Computed values

With PBEsol+SOC, we obtain for NiFe₃S₆ [R3̄] a total magnetic moment per atom of 0.26 μB per atom.
Calculations on Sr₄Li₄As₃P [Pm] with PET-OMat-S (machine-learned potential) yield a volume per atom of 23.1 Å³ per atom.